Task: estimate the HSE result for a near-interfacial V_O center in the SiO2 (amorphous)/β-Ga2O3(-201) stack (1.3 Å into the amorphous SiO2 from interface 2, at a site bonded to 2 Si) (remark: one site in one model; a metastable level; this method missed its lab check; includes rebonding).
Answer: vertical level above valence band of β-Ga2O3 (charge +1 to +2) 1.24 eV, relaxation energy after the vertical transition from charge +1 to +2 2.52 eV and ΔQ (+2/+1) 9.6 amu^½ Å

Task: estimate the RPBE//rev-vdW-DF2 result for AlCl3 adsorbed on Al-terminated γ-TiAl(110) precovered with 4.4 N(CH3)2 per nm² (1.37 nm² cell) (remark: the same calculation in rev-vdW-DF2 missed its lab check on clean surfaces; the surface itself rearranges; the layer rearranges into a higher form than its reference, and a lower one may exist).
Answer: surface binding energy of the adsorbate, E_b (negative if bound) 0.53 eV